Calculated properties

Calculations on trigonal thallium scandium tin chloride (TlScSnCl6) in No. 149 with r²SCAN+rVV10 shifted to the HSE06 gap yield an ordinary refractive index at 589 nm of 2.04 and an index of refraction along c at a wavelength of 589 nm of 1.94.